MGGAC gives Sn₂GeSiO₈ (C2/m) an electron effective mass of 0.28 mₑ. HSE predicts that LiLa₂CuO₂Se₂ (P-4m2) has an electron effective mass of 0.47 mₑ.